AlMoTaTi(110) surface (P4mm), t$_{film}$ = 9.2 Å by DFT-r2SCAN -> average distance from each atom to its closest neighbor 2.677 Å, film thickness t from the outermost nuclear positions 7.501 Å, minimum atomic pair distance r$_{min}$ 2.621 Å
Ti5In, (010) film, about 12 Å thick, with Sc for the outermost Ti by DFT-PBEsol -> average distance from each atom to its closest neighbor 2.857 Å, thickness d from the bottommost to the topmost atom 10.73 Å, d$_{NN}$ between a substituted site and the rest of the film 2.996 Å
Ga$_3$InPAs$_3$(010) surface (P1), t$_{film}$ = 4.0 Å by DFT-HSE06 -> average distance from each atom to its closest neighbor 2.383 Å, film thickness t from the outermost nuclear positions 2.699 Å, minimum atomic pair distance r$_{min}$ 2.292 Å
AlGaFe$_3$(10$\bar{1}$1) surface (R$\bar{3}$m), t$_{film}$ = 12.5 Å by DFT-PBEsol -> average distance from each atom to its closest neighbor 2.410 Å, film thickness t from the outermost nuclear positions 11.45 Å, minimum atomic pair distance r$_{min}$ 2.308 Å
In$_8$Co(10$\bar{1}$0) surface (P$\bar{6}$2m), t$_{film}$ = 6.7 Å by DFT-r2SCAN -> average distance from each atom to its closest neighbor 2.810 Å, film thickness t from the outermost nuclear positions 4.908 Å, minimum atomic pair distance r$_{min}$ 2.669 Å
Rh$_3$Ir$_2$(010) surface (P2$_1$/m), t$_{film}$ = 7.6 Å by DFT-r2SCAN -> average distance from each atom to its closest neighbor 2.614 Å, film thickness t from the outermost nuclear positions 5.650 Å, minimum atomic pair distance r$_{min}$ 2.588 Å
AlTaSi(0001) surface (P3$_2$12), t$_{film}$ = 9.0 Å by DFT-r2SCAN -> average distance from each atom to its closest neighbor 2.614 Å, film thickness t from the outermost nuclear positions 6.768 Å, minimum atomic pair distance r$_{min}$ 2.590 Å
RbAuCdS2 (Pcca), (001) surface, 7.0 Å film by DFT-r2SCAN -> average distance from each atom to its closest neighbor 2.528 Å, film thickness t from the outermost nuclear positions 6.475 Å, minimum atomic pair distance r$_{min}$ 2.323 Å
Mg2Ru2Sn, (100) film, about 10 Å thick (on the ordered crystal's own axes), with Ag for the outermost Mg by DFT-PBEsol -> average distance from each atom to its closest neighbor 2.557 Å, thickness d from the bottommost to the topmost atom 8.196 Å, d$_{NN}$ between a substituted site and the rest of the film 2.733 Å
Ga$_2$Ni$_2$LaMg(11$\bar{2}$0) surface (P$\bar{3}$m1), t$_{film}$ = 8.4 Å by DFT-r2SCAN -> average distance from each atom to its closest neighbor 2.540 Å, film thickness t from the outermost nuclear positions 6.355 Å, minimum atomic pair distance r$_{min}$ 2.334 Å
MgFr$_2$F$_4$(100) surface (I4/mmm), t$_{film}$ = 8.4 Å by DFT-HSE06 -> average distance from each atom to its closest neighbor 2.267 Å, film thickness t from the outermost nuclear positions 6.861 Å, minimum atomic pair distance r$_{min}$ 1.907 Å
K2CaSn2S4 (C2/m), (100) surface, 13.0 Å film by DFT-HSE06 -> average distance from each atom to its closest neighbor 2.703 Å, film thickness t from the outermost nuclear positions 12.25 Å, minimum atomic pair distance r$_{min}$ 2.484 Å
ZrNiAl-type SnPdLa(10$\bar{1}$0) surface, t$_{film}$ = 13.1 Å by DFT-r2SCAN -> average distance from each atom to its closest neighbor 2.916 Å, film thickness t from the outermost nuclear positions 11.84 Å, minimum atomic pair distance r$_{min}$ 2.800 Å
Sn$_4$Au$_3$, (100)-oriented film, thickness t ≈ 8 Å (ordered-cell indices), In substitution at the outermost Sn sites by DFT-PBEsol -> average distance from each atom to its closest neighbor 2.741 Å, thickness d from the bottommost to the topmost atom 6.870 Å, d$_{NN}$ between a substituted site and the rest of the film 2.716 Å
bismuth orthoniobate(110) surface (Cmc2$_1$), t$_{film}$ = 3.8 Å by DFT-r2SCAN -> average distance from each atom to its closest neighbor 1.952 Å, film thickness t from the outermost nuclear positions 3.738 Å, minimum atomic pair distance r$_{min}$ 1.732 Å
CrMoWC$_3$(11$\bar{2}$0) surface (P3m1), t$_{film}$ = 5.7 Å by DFT-r2SCAN -> average distance from each atom to its closest neighbor 2.008 Å, film thickness t from the outermost nuclear positions 4.172 Å, minimum atomic pair distance r$_{min}$ 1.882 Å